Simulation summary

crystal; case; functional; remark; result
clean (110)-oriented NiAl surface; Sn atom (bonded to Ni of the surface) of intact adsorbed SnCl4, surface coverage 1.08 nm⁻²; r²SCAN+rVV10; "partly dissociated, with a bond stretched by over 18%; at best metastable, as a reacted form is lower"; "r(Sn_ads–Ni_surf) 2.61 angstrom; height z (z = 0 at the top heavy atom of the adsorbate-free surface) 2.4 angstrom"
W self-adatom on W(110) with 25 at.% Ta in the outermost layer; -; r²SCAN+rVV10; the added element's arrangement is assumed; "minimum adatom–W distance in the ground-state adsorption geometry 2.46 angstrom; adatom height at the lowest-energy site, relative to the outermost atom of the clean surface 1.74 angstrom; QTAIM (Bader) charge at the minimum-energy site -0.28 e; absolute value of the Hirshfeld-projected spin moment on the adatom, most stable site 0.00 μB"